Task: estimate the r2SCAN result for monoclinic C2N3Ti8 [C2/m].
Answer: closest atom–atom distance 2.072 angstrom

Q: What does HSE06 give for monoclinic CdMgSSe [Cm]?
A: The closest atom–atom distance is 2.460 angstrom.

Q: What does r2SCAN give for a (0 0 1) slab of A15 chromium (6.2 Å thick) (remark: doubtful)?
A: The closest atom–atom distance is 2.088 angstrom.

Q: What does PBEsol give for monoclinic NiS4V2 [C2/m]?
A: The closest atom–atom distance is 2.274 angstrom.

Task: estimate the HSE06 result for SrZrO3 [C2/c].
Answer: closest atom–atom distance 1.943 angstrom

Q: What does r2SCAN give for monoclinic molybdenum diarsenide [C2/m]?
A: The closest atom–atom distance is 2.438 angstrom.

Q: What does r2SCAN give for LaPtGe3 [P2/m]?
A: The closest atom–atom distance is 2.448 angstrom.

Q: What does r2SCAN give for La6BiSe5 [C2/m]?
A: The closest atom–atom distance is 3.001 angstrom.

Task: estimate the r2SCAN result for PdAu3Al [C2/m].
Answer: closest atom–atom distance 2.537 angstrom

Task: estimate the HSE06 result for monoclinic Br4Cl2TiTl2 [C2/m].
Answer: closest atom–atom distance 2.308 angstrom

Q: What does r2SCAN give for monoclinic Nb2Se [C2/m]?
A: The closest atom–atom distance is 2.626 angstrom.

Q: What does r2SCAN give for MgV2O6 [C2/c]?
A: The closest atom–atom distance is 1.639 angstrom.